DFT results

F6GaIn in P-31c, No. 163 by r2SCAN shifted to the HSE06 gap → refractive index at 589 nm (across c) 1.48, refractive index at 589 nm (along c) 1.49
Gd3O6Sc in Cmc2_1, No. 36 by r2SCAN shifted to the HSE06 gap → refractive index at 589 nm (along a) 2.04, refractive index at 589 nm (along b) 2.02, refractive index at 589 nm (along c) 2.07